{"formula": "NiAlIO6", "sg": "P4_2nm, no. 102", "case": "neutral vacancy on the aluminum sublattice, Al-rich limit", "xc": "r2SCAN meta-GGA", "formation enthalpy [eV]": 11.47}
{"formula": "PdRuO4", "sg": "P2/m, no. 10", "xc": "r2SCAN meta-GGA", "E_form [eV atom⁻¹]": -0.85}
{"formula": "Ca4V2O9", "sg": "P-1, no. 2", "xc": "r2SCAN+U", "calculated energy gap [eV]": 3.08}
{"formula": "LiGeSi3As4", "sg": "C2/m", "xc": "r2SCAN+rVV10", "K0 [GPa]": 30}
{"formula": "FeCo3Sb4", "sg": "C2/m, no. 12", "xc": "r2SCAN meta-GGA", "remark": "the magnetic order is undecided", "total magnetic moment per atom [μ_B/atom]": 0.00}
{"formula": "Mo6Ni16As7", "sg": "Fm-3m, no. 225", "xc": "r2SCAN meta-GGA", "shear modulus G [GPa]": 77, "modulus of elasticity [GPa]": 205}
{"formula": "Y3Pt4", "sg": "R-3, no. 148", "case": "(10-10) face", "xc": "r2SCAN meta-GGA", "surface formation energy [J/m²]": 1.30}
{"formula": "BeGeAs2", "sg": "Pna21", "xc": "a fit to the RPA's screening (on r2SCAN's bands)", "reciprocal screening length [Å⁻¹]": 1.23}
{"formula": "Nd2IrAg", "sg": "P2_1/m, no. 11", "xc": "r2SCAN meta-GGA", "K0 [GPa]": 77}
{"formula": "ZnS2", "sg": "Pnnm, no. 58", "case": "hydrogen in an interstitial position", "xc": "r2SCAN, against HSE06's band edges", "donor transition level below the conduction band minimum [eV]": 1.39, "acceptor level above the VBM [eV]": 0.67, "ionisation energy of the defect's deepest level with respect to the closer band edge [eV]": 0.67, "H⁺ interstitial formation energy at the valence band edge [eV]": 0.94}
{"formula": "SrNdGaO4", "sg": "Aem2, no. 39", "xc": "r2SCAN meta-GGA", "E_form [eV atom⁻¹]": -2.96}
{"formula": "Al7Ge9Te8", "sg": "R3m, no. 160", "xc": "optB86b-vdW", "total magnetic moment per atom [μ_B/atom]": 0.00}
{"formula": "BaAu2GeS4", "sg": "I222, no. 23", "xc": "r2SCAN meta-GGA", "K0 [GPa]": 33}
{"formula": "Zr5Ni2Pt3In3Sb2", "sg": "C2, no. 5", "xc": "r2SCAN meta-GGA", "crystallographic density Dx [g/cm³]": 9.33, "energy relative to competing phases [meV per atom]": 28, "cohesive energy [eV atom⁻¹]": 5.36, "D(EF) [per eV per atom]": 0.65}
{"formula": "LuAgI4", "sg": "P2/c, no. 13", "xc": "HSE06 hybrid DFT", "E_form [eV atom⁻¹]": -1.13}
{"formula": "HgPt4Te3", "sg": "R-3m", "xc": "r2SCAN meta-GGA", "shear modulus G [GPa]": 11, "modulus of elasticity [GPa]": 31}
{"formula": "Li2TiTeO6", "sg": "Pnn2, no. 34", "xc": "DD-r2SCANH with spin-orbit coupling", "DD-r2SCANH minimum direct gap minus fundamental gap [eV]": 0.00}
{"formula": "Yb2PaN3", "sg": "C2/m, no. 12", "xc": "HSE06 hybrid DFT", "calculated energy gap [eV]": 0.24}
{"formula": "GdBi5Ge6Te15", "sg": "P31m, no. 157", "case": "(0001) face", "xc": "r2SCAN+rVV10", "surface formation energy [J/m²]": 0.15}
{"formula": "VO(NO3)3", "sg": "P2_1/c, no. 14", "case": "(100) face", "xc": "r2SCAN+rVV10", "E_vac − E_VBM [eV]": 8.90}
{"formula": "Rh5Bi8", "sg": "P-1, no. 2", "xc": "r2SCAN+rVV10", "E_form [eV atom⁻¹]": -0.19}
{"formula": "Mg2SnSiN4", "sg": "Pc, no. 7", "xc": "HSE06 hybrid DFT", "calculated energy gap [eV]": 3.66}
{"formula": "CsZr14Ga4Sn2Si8", "sg": "Immm, no. 71", "case": "(001) face", "xc": "r2SCAN meta-GGA", "WF [eV]": 1.67}
{"formula": "TlBiS2", "sg": "C2/m, no. 12", "lab value": "TlBiS2 (R-3m): band gap 0.4 eV", "xc": "r2SCAN meta-GGA", "calculated minimum direct band gap [eV]": 1.51}